First-principles data

wurtzite CoO(0001) with 5.7 bridging OH per nm² (a model of cobalt's native oxide), carrying the product of O-H* + Mo(NtBu)2(NMe2)2 → O-Mo(NtBu)2(NMe2)* + HNMe2, reaction Mo(NtBu)2(NMe2)* + H2 → MoH(NtBu)2* + HNMe2, 1.40 nm² supercell, gas pressure 10 Pa by transition-state theory on rev-vdW-DF2//r2SCAN+rVV10 (remark: not checked against measurements; the reference surface relaxed to a lower form; this method nearly closes the oxide's gap; with estimated vibrations) → Arrhenius activation energy of the surface reaction starting from the adsorbed state at 250 °C 1.26 eV, common logarithm of the forward reaction rate coefficient (per second, from the adsorbed state) at 250 °C -2.0, log10 of the reverse rate constant in s⁻¹ at 250 °C 1.3, E_a,des of the gaseous product at 250 °C (Arrhenius) 0.95 eV, lg(k_des/s⁻¹) for gaseous product desorption, T = 250 °C 8.8, log10 γ (γ = reaction probability per collision) at 250 °C -14.6
Cu (110), bare, reaction [C6H6N]* + MoO2Cl2 → Cl* + [C6H6N]MoO2Cl at a full inhibitor layer of aniline (bound by aniline → C6H6N* + ½ H2; 3.7 per nm²), 1.08 nm² supercell, gas pressure 10 Pa by transition-state theory on optB88-vdW//r2SCAN+rVV10 (remark: not checked against measurements; from a constrained structure, not a true saddle; the top may be a constrained point on the way into the layer; with estimated vibrations) → Arrhenius activation energy of the surface reaction starting from the adsorbed state at 400 °C 0.70 eV, common logarithm of the forward reaction rate coefficient (per second, from the adsorbed state) at 400 °C 7.0, log10 γ (γ = reaction probability per collision) at 400 °C -4.7